DFT results

Hf3ZrO8 (P-1) | WC (remark: doubtful: it includes the strain energy of another functional's geometry) | energy relative to the I-42m order -0.129 meV/atom